DFT (PBEsol) gives RhRu3 (P63/mmc, hexagonal) an average DOS within approximately ±0.2 eV of the Fermi level of 0.865 states/eV per atom.